## NaAlW2O8 (C2/c)
r²SCAN+U results
average volume per atom: 14 Å³ per atom

## La3Ni4Si4 (Immm), (017) surface, slab: large
RPBE results
RPBE adsorption energy of O: -1.91 eV